AuInSeTe [P3m1], at 4 GPa by HSE06 hybrid DFT → computed band gap 0.00 eV